DFT results

hybrid DFT (HSE06) run on beta-Si3N4 (P63/m), nearest-neighbor C(Si)–C(N) pair, charge 0, spin 1/2, on the N site with 3 Si at a mean 1.73 Å, about Cs symmetry, nucleus: N with 1 C at 1.53 Å and 2 Si at 1.77 Å, 2.51 Å from the atom with the most spin, mean of 2 alike finished: isotropic part of the nitrogen-14 hyperfine tensor = 10.4 MHz, ¹⁴N dipolar HFCC A_dip (A∥ = A_iso + 2A_dip) = 1.66 MHz, spin-up minus spin-down electron count in the atom's Voronoi cell = 0.028 electrons, integrated s spin density inside the atomic PAW sphere = 0.004 electrons, local p-channel spin population (PAW-sphere projection) = 0.019 electrons
DD-PBE0 on HSE06 geometries run on Si2N2O (Cmc21), Cu on Si's site, charge -1, spin 1, about C1 symmetry, nucleus: N with 2 Si at 1.68 to 1.69 Å and 1 Cu at 1.91 Å, 1.91 Å from the atom with the most spin finished: isotropic part of the nitrogen-14 hyperfine tensor = 26.1 MHz, ¹⁴N dipolar HFCC A_dip (A∥ = A_iso + 2A_dip) = 5.79 MHz, quadrupolar coupling constant CQ for nitrogen-14 = -2.80 MHz, spin-up minus spin-down electron count in the atom's Voronoi cell = 0.233 electrons
PBEsol on HSE06 geometries run on GaN, nearest-neighbor F(i)–O(N) pair, charge +1, spin 1/2, about C1 symmetry, nucleus: N with 3 Ga at 1.89 to 1.95 Å, with the most spin (remark: this charge is never the stable one) finished: isotropic part of the nitrogen-14 hyperfine tensor = 24.0 MHz, ¹⁴N dipolar HFCC A_dip (A∥ = A_iso + 2A_dip) = 34.2 MHz, quadrupolar coupling constant CQ for nitrogen-14 = 3.34 MHz, spin-up minus spin-down electron count in the atom's Voronoi cell = 0.713 electrons
r²SCAN on HSE06 geometries run on AlN, nearest-neighbor N(i)–H(i) pair, charge +1, spin 1/2, about C1 symmetry, nucleus: N with 1 N at 1.34 Å and 2 Al at 1.85 to 1.86 Å, part of the defect and with the most spin (remark: in a test radical the isotropic part was over 25% off the all-electron value) finished: isotropic part of the nitrogen-14 hyperfine tensor = 41.8 MHz, ¹⁴N dipolar HFCC A_dip (A∥ = A_iso + 2A_dip) = 34.1 MHz